First-principles data

r2SCAN+rVV10 run on Nb2GaC (0001) on top of HfS2 (0001) finished: closest atomic contact across the interface = 2.41 Å, interface dipole (ID) = -0.46 eV
r2SCAN+rVV10 with HSE06 band edges run on Ccce AuSn4(001) on P-4m2 InGaP2(100) [zincblende (110)] (remark: this method failed a lab check: a barrier's change between two metals on one substrate) finished: n-SBH = 1.15 eV, p-SBH = 0.63 eV
r2SCAN run on CoSi2/Si (100), with Sr segregation finished: interface energy per unit area = 0.98 J/m²
r2SCAN run on TaV2/AlGaN2 (10-10) finished: interface energy per unit area = 0.59 J/m²